Calculated properties

Calculations on L12 Au3Ni (uniaxially strained by +1.5% along [110]) with PBEsol yield a ρ of 17.20 g/cm^3, a mean NN distance of 2.800 Å, a shortest Au–X distance (X in the first shell) of 2.800 Å, a maximum first-shell Au–neighbour separation r_max of 2.849 Å and a mean transverse strain ε_trans of -0.631 %.

Calculations on GePb3C3Sn (space group Pm, no. 6) with PBEsol yield a ρ of 8.456 g/cm^3, a mean NN distance of 2.308 Å, a lattice parameter a of 6.829 Å, a b lattice parameter of 3.771 Å, a unit-cell parameter c of 6.863 Å and a conventional-cell β of 109.4 °.

Calculations on Au6CoSi (space group P4/mmm, no. 123) with LDA yield a ρ of 16.76 g/cm^3, a mean NN distance of 2.773 Å and a ⟨d⟩ from the Au site to its 12 NNs of 2.814 Å.

With r2SCAN, we obtain for ordered AlP0.25As0.75 (space group Cm, no. 8) a ρ of 3.393 g/cm^3, a mean NN distance of 2.416 Å, a lattice parameter a of 14.75 Å, a b lattice parameter of 3.969 Å, a unit-cell parameter c of 6.872 Å and a conventional-cell β of 117.8 °.

Calculations on AlGa2In3Sb6 (space group Cm, no. 8) with r2SCAN yield a ρ of 5.364 g/cm^3, a mean NN distance of 2.706 Å, a lattice parameter a of 16.66 Å, a b lattice parameter of 4.474 Å, a unit-cell parameter c of 10.72 Å and a conventional-cell β of 105.9 °.

Calculations on perovskite ZnKF3 (space group Pm-3m, no. 221) (uniaxially strained by +1% along [001]) with PBEsol yield a ρ of 3.993 g/cm^3, a mean NN distance of 2.196 Å, a shortest F–X distance (X in the first shell) of 2.024 Å, a maximum first-shell F–neighbour separation r_max of 2.049 Å and a mean transverse strain ε_trans of -0.266 %. Measurements on unstrained ZnKF3 (perovskite, Pm-3m) find a density of 4.02 g/cm³.

Calculations on A15 Ta3Ge (space group Pm-3n) with PBEsol yield a ρ of 15.26 g/cm^3, a mean NN distance of 2.634 Å, a lattice parameter a of 5.117 Å and a ⟨d⟩ from the Ge site to its 12 NNs of 2.860 Å. As measured, Ta3Ge (Fe3P type, I-4) has a density of 14.83 g/cm³ (X-ray density, X-ray powder diffraction).

With PBEsol, we obtain for A15 GaMo3 (-1.2% (110) biaxial strain) a ρ of 10.15 g/cm^3, a mean NN distance of 2.513 Å, a shortest Ga–X distance (X in the first shell) of 2.721 Å, a maximum first-shell Ga–neighbour separation r_max of 2.765 Å and a lattice strain Δd/d_0 of the (110) planes of 1.006 %.